Calculated properties

| crystal | symmetry | theory | resistivity at 300 K [μΩ cm] |
|---|---|---|---|
| Hf2V2CN3 | Cmmm | GGA-PBEsol | 34.6 |